| formula | symmetry | system | theory | remark | result | observed |
|---|---|---|---|---|---|---|
| ordered Cd$_{0.6}$Zn$_{0.4}$S$_{0.8}$Te$_{0.2}$ | Imm2 | v$_\text{Cd}^{0}$ center (site 3 of 3), 30-atom simulation cell | HSE | doubtful: the run may have ended in a false, metastable or unconverged electronic or spin state | computed widest gap in the density of states around E$_{F}$ 2.000 eV; computed gap between the highest occupied and lowest unoccupied levels 0.000 eV | - |
| K$_{4}$MnBr$_{6}$ | R$\bar{3}$c | v$_\text{Mn}^{0}$ center, 44-atom simulation cell | PBE0 | - | computed widest gap in the density of states around E$_{F}$ 2.512 eV; total magnetization of the cell 13 μ_B; largest atomic spin magnetic moment 4.572 μ_B | - |
| OsRu$_{2}$Pd$_{4}$ | C2/m | - | DFT-LDA | doubtful: it includes the strain energy of another functional's geometry | ΔH$_{mix}$ relative to Os$_{3}$Pd$_{4}$ (C2/m) and Ru$_{3}$Pd$_{4}$ (C2/m) -8.114 meV per atom | - |
| ScZr3In3 | P63/m | - | DFT-LDA | doubtful: it includes the strain energy of another functional's geometry | ΔE$_{f}$ -0.3 eV per atom | - |
| (110)-oriented tantalum nitride surface | I4$_{1}$md | slab thickness = 9.2 Å | HISS+SOC | - | computed band gap 0.8 eV | bulk TaN (ε, hexagonal, P-62m): band gap = 0 eV (a metal, no gap) |
| Co4PtNi8 | C2/m | (110) surface, 9.6 Å film | HSE | - | vacuum work function 4.1 eV | - |
| HfPd$_{3}$Ga$_{2}$ | P$\bar{3}$m1 | Cd$_\text{Pd}$ center (next to 7 Ga, 1 Hf and 6 Pd), on 1 of 18 sublattice sites | HSE | - | ΔE$_{sub}$ 1.7 eV | - |
| Ba$_{4}$Mg$_{4}$AsP$_{3}$O$_{2}$ | Amm2 | - | GAM | - | ΔE$_{f}$ -0.9 eV per atom | - |
| ordered Mg$_{0.25}$Hg$_{0.75}$Te | R3m | - | PET-OMAD-S (machine-learned potential) | - | ΔE$_{f}$ -0.3 eV per atom | - |
| LaAuGaAl$_{2}$ | - | film with its surfaces parallel to the (100) planes, ~9 Å slab cut parallel to {100} of the tetragonal parent structure, with Sn occupying the outermost Al sites | r²SCAN | - | DOS near E$_{F}$ (about ±0.2 eV) 0.373 states/eV per atom | - |
| Sr2Pb4Te3Se3 | C2/m | - | HSE | - | ΔH$_{mix}$ relative to SrPb$_{2}$Te$_{3}$ (P$\bar{3}$m1) and SrPb$_{2}$Se$_{3}$ (P$\bar{3}$m1) 22.10 meV per atom | - |
| Hf$_{4}$SiN$_{2}$ | Cmcm | Ge$_\text{Si}$ center, on 1 of 4 sublattice sites | rev-vdW-DF2 | doubtful: it includes the strain energy of another functional's geometry | ΔE$_{sub}$ 0.4 eV | - |
| ordered HfS$_{0.75}$SeTe$_{0.25}$ | Pm | Se$_\text{S}^{0}$ center (site 3 of 3), 24-atom simulation cell | GGA-PBEsol | - | computed gap between the highest occupied and lowest unoccupied levels 0.000 eV | - |
| La$_{3}$NiAl$_{5}$ | P31m | - | r²SCAN+rVV10 | - | DOS near E$_{F}$ (about ±0.4 eV) 0.608 states/eV per atom | - |
| La2Os4GaCu3C2 | I4mm | - | HSE | - | DOS near E$_{F}$ (about ±0.4 eV) 0.423 states/eV per atom | - |
| (100)-oriented samarium scandate surface | Pnma | slab thickness = 8.6 Å | GGA-PBEsol | - | vacuum work function 4.9 eV | - |